Simulation summary

Sc2CoIn(001) surface (#123) (Sc-terminated, with Co beneath) was studied in r2SCAN meta-GGA, where its work function equals 3.35 eV.